Calculated properties

* SnCd2SeTe2 in P-3m1, lattice parameters set to SnGe2SeTe2 values: DFT (r2SCAN) ⟨dNN⟩ 2.960 Å, ⟨dNN⟩ (Cd site, 6-fold coordination) 2.947 Å
* MgZrO3 in C2/m: DFT (PBE) formation enthalpy -3.0 eV atom⁻¹
* BaPbZr2O6 in Pmm2, +0.5% uniaxial strain parallel to [001]: DFT (PBEsol) unit-cell edge length a 4.145 Å, b-axis lattice constant 5.872 Å, c 5.961 Å, D_calc 7.129 g/cm³, ⟨dNN⟩ 2.162 Å, shortest Zr–X distance (X in the first shell) 2.003 Å
* HfZr2O6 in C2: PBE0@PBE computed direct gap Eg,dir 6.947 eV